DFT results

According to r²SCAN+U, a chemically disordered alloy of Mn1.5Ca0.5SiO4 (Pnma) has a mixing enthalpy of 8.0 meV/atom, a regular-solution interaction parameter of 0.148 eV per shared site, a spin magnetisation per atom of 0.00 μB per atom and a unit-cell volume increase over the Vegard value of -0.1 %. At the r²SCAN+U level, a chemically disordered alloy of ZnV0.25Al1.75O4 (I4_1/amd) shows a mixing enthalpy of 6.9 meV/atom, a regular-solution interaction parameter of 0.221 eV per shared site, a spin magnetisation per atom of 0.00 μB per atom, a ρ of 4.69 g cm⁻³ and a unit-cell volume increase over the Vegard value of 0.1 %. At the DFT-r2SCAN level, a chemically disordered alloy of SrRuSbO6 (P-31m) shows a mixing enthalpy of 11.0 meV/atom, a regular-solution interaction parameter of 0.199 eV per shared site, a spin magnetisation per atom of 0.00 μB per atom and a unit-cell volume increase over the Vegard value of 0.3 %. According to DFT-r2SCAN, a chemically disordered alloy of Gd0.875Y0.125AlO3 (Pnma) has a mixing enthalpy of 0.7 meV/atom and a spin magnetisation per atom of 0.00 μB per atom. At the DFT-r2SCAN level, a chemically disordered alloy of Zn0.75Cu0.25WO4 (P2/c) shows a mixing enthalpy of 5.3 meV/atom and a spin magnetisation per atom of 0.00 μB per atom. At the r²SCAN+rVV10 level, a chemically disordered alloy of Mg0.25Mn0.75Se (F-43m) shows a mixing enthalpy of 6.3 meV/atom, a regular-solution interaction parameter of 0.067 eV per shared site, a spin magnetisation per atom of 0.00 μB per atom and a unit-cell volume increase over the Vegard value of 0.3 %. At the r²SCAN+U level, a random alloy of BaCo0.75Mg0.25F4 (Cc) shows a mixing enthalpy of 0.4 meV/atom, a regular-solution interaction parameter of 0.014 eV per shared site, a spin magnetisation per atom of 0.00 μB per atom, a ρ of 4.92 g cm⁻³ and a unit-cell volume increase over the Vegard value of 0.0 %. At the DFT-r2SCAN level, a random alloy of Zn0.875Ru0.125O (P63mc) shows a mixing enthalpy of 76.7 meV/atom, a regular-solution interaction parameter of 1.403 eV per shared site, a spin magnetisation per atom of 0.19 μB per atom and a unit-cell volume increase over the Vegard value of 2.4 %.